DFT results

Formula, Space group, Case, Method, Remark, Result
cubic C, "Fd-3m, no. 227", "substitutional Cd (Cd_C), charge 0, spin 1, about C3v symmetry, nucleus: C with 4 C at 1.52 to 1.55 Å, 2.29 Å from the atom with the most spin, mean of 6 alike", HSE, -, isotropic ¹³C hyperfine coupling constant 15.5 MHz; anisotropic ¹³C HFC A_aniso (A∥ = A_iso + 2A_aniso) 2.35 MHz; Voronoi spin population of the atom 0.035 electrons; PAW-sphere s spin population of the atom 0.005 electrons; integrated p spin density inside the atomic PAW sphere 0.022 electrons
3C-SiC, -, "Al–vacancy complex (Al_Si–V_C), 3C polytype, charge 0, spin 1/2, about Cs symmetry, nucleus: C with 4 Si at 1.86 to 1.89 Å, 4.88 Å from the atom with the most spin, mean of 2 alike", PBEsol on HSE06 geometries, another electronic state than HSE06's, isotropic ¹³C hyperfine coupling constant 13.0 MHz; anisotropic ¹³C HFC A_aniso (A∥ = A_iso + 2A_aniso) 0.49 MHz; Voronoi spin population of the atom 0.009 electrons